Computed values

According to r2SCAN+rVV10, KCl3 (P-3c1) has an E_f of -1.26 eV/atom.